Task: estimate the r²SCAN+rVV10 result for the reaction Sc* + WCl6(g) → [1 W in Sc's place, with 3 Cl adsorbed]* + ScCl3(g) at a top Sc atom (originally bonded to 5 O) on bare (111) facet of bixbyite-structured Sc₂O₃ (surface unit cell of 1.67 nm²) (remark: not checked against measurements).
Answer: reaction energy of the conversion -5.36 eV

Task: estimate the ωB97M-V//r²SCAN+rVV10 result for the reaction La* + NbCl5(g) → [1 Nb in La's place, with 2 Cl adsorbed]* + LaCl3(g) at a top La atom (originally bonded to 6 O) on bare hexagonal La2O3(0001) (1.20 nm² cell) (remark: not checked against measurements).
Answer: reaction energy of the conversion -3.52 eV

Q: What does rev-vdW-DF2//r²SCAN+rVV10 give for the reaction Si* + NbF5(g) → [1 Nb in Si's place, with 1 F adsorbed]* + SiF4(g) at a top Si atom (originally bonded to 4 O) on a-SiO₂, 1.4 free OH per square nanometre (surface unit cell of 1.45 nm²) (remark: not checked against measurements; a state may be metastable; another Si also takes a fifth neighbour, which the equation doesn't show; one patch of a glass that a learned potential made; the site is in a strained three-membered ring; the surface is metastable, as it has a lower form)?
A: The reaction energy of the conversion is -1.01 eV.

Q: What does HSE06-D3(BJ)//r²SCAN+rVV10 give for the reaction Ge* + SiCl4(g) → [1 Si in Ge's place]* + GeCl4(g) at a top Ge atom (originally bonded to 5 O) on pristine rutile GeO₂(110) (surface unit cell of 1.43 nm²) (remark: not checked against measurements; sensitive to the slab's thickness)?
A: The reaction energy of the conversion is -1.12 eV.

Q: What does HSE06-D3(BJ)//r²SCAN+rVV10 give for the reaction Y* + B(CH3)3(g) → [1 B in Y's place]* + Y(CH3)3(g) at a top Y atom (originally bonded to 5 O) on bare (111) facet of bixbyite-structured Y₂O₃ (surface unit cell of 1.94 nm²) (remark: not checked against measurements)?
A: The reaction energy of the conversion is 6.32 eV.

Q: What does ωB97M-V//r²SCAN+rVV10 give for the reaction Zr* + GeCl4(g) → [1 Ge in Zr's place]* + ZrCl4(g) at a top Zr atom (originally bonded to 6 O) on bare monoclinic ZrO2(-111) (1.33 nm² cell) (remark: not checked against measurements)?
A: The reaction energy of the conversion is 2.51 eV.

Q: What does rev-vdW-DF2//r²SCAN+rVV10 give for the reaction Mn* + SiCl4(g) → [1 Si in Mn's place, with 2 Cl adsorbed]* + MnCl2(g) at a top Mn atom (originally bonded to 5 O) on bare MnO(100) (1.35 nm² cell) (remark: not checked against measurements)?
A: The reaction energy of the conversion is -2.06 eV.